Computed values

| Crystal | System | Functional | Remark | Binding energy (positive if bound) relative to 2 separate atoms of interstitial F 7.0 Å into the amorphous InGaZn4O7, Fermi level at the VBM of amorphous InGaZn4O7 [eV] | Dissociation energy into 2 separate interstitial F atoms 7.0 Å into amorphous InGaZn4O7 (positive if bound), Fermi level at midgap in amorphous InGaZn4O7 [eV] |
|---|---|---|---|---|---|
| O-deficient site (V_O) with 2 F added, close to the a-Al2O3/a-InGaZn4O7 interface | 2.2 Å into the amorphous InGaZn4O7 from interface 1 | DFT-HSE06 | one site in one model; a lower structure may be missing; not checked against measurements | 1.79 | 1.79 |